According to vdW-DF3-opt1, titanium trisulfide (space group Cmcm) has a heat of formation of -1.21 eV per atom.